First-principles data

rhombohedral SrBaRbO₆Br [R3m], at the lattice parameters of RbBaSrO₆I / GW (G0W0@PBE) / computed band gap: 3.0 eV
hexagonal IrNaTe₂ [P6₃/mmc], biaxial ε∥ = +1.5%, (0001) plane / PBE0 / computed band gap: 1.6 eV